{"formula": "tetragonal GaAlP₂", "sg": "P4̄m2", "case": "+1.5% [100] uniaxial strain", "xc": "PET-OMat-S (machine-learned potential)", "E_strained − E_unstrained [meV atom⁻¹]": 1.785, "axial stress under uniaxial loading (tensile positive) [GPa]": 1.816}
{"formula": "1T-SnSe₂", "sg": "P3̄m1", "case": "[112̄0]–[11̄00] shear strain: +3%", "xc": "r²SCAN+D3(BJ)", "E_strained − E_unstrained [meV atom⁻¹]": 3.017, "shear stress σ_s [GPa]": 1.225}
{"formula": "AgInTe2", "sg": "I-42d", "case": "-2.4% biaxial strain in the (100) plane", "xc": "MACE-MPA-0 (machine-learned potential)", "E_strained − E_unstrained [meV atom⁻¹]": 4.021, "mean in-plane stress (negative in compression) [GPa]": -0.779}
{"formula": "orthorhombic Ga₂TaAsO₈", "sg": "Cmmm", "case": "(010) in-plane biaxial strain of -3.6%", "xc": "r²SCAN+D3(BJ)-ATM+SOC", "E_strained − E_unstrained [meV atom⁻¹]": 58.53, "mean in-plane stress (negative in compression) [GPa]": -27.59}
{"formula": "zinc-blende BeS", "case": "(111) in-plane biaxial strain of -2%", "xc": "r²SCAN+D3(BJ)", "E_strained − E_unstrained [meV atom⁻¹]": 9.741, "mean in-plane stress (negative in compression) [GPa]": -5.316}
{"formula": "monoclinic Ge₅C₃", "sg": "Cm", "case": "(001) biaxial strain, ε_∥ = +2%, ε_⊥ = 0", "xc": "PET-OMat-S (machine-learned potential)", "E_strained − E_unstrained [meV atom⁻¹]": 8.984, "mean in-plane stress (negative in compression) [GPa]": 4.688}
{"formula": "orthorhombic Li₂GeSe₂Te", "sg": "Imm2", "case": "(001) in-plane biaxial strain of -1.5%", "xc": "AM05", "E_strained − E_unstrained [meV atom⁻¹]": 1.518, "mean in-plane stress (negative in compression) [GPa]": -0.608}
{"formula": "NbGa3", "sg": "I4/mmm", "case": "-0.8% uniaxial strain along [001]", "xc": "PET-OMat-S (machine-learned potential)", "E_strained − E_unstrained [meV atom⁻¹]": 0.867, "axial stress under uniaxial loading (tensile positive) [GPa]": -2.146}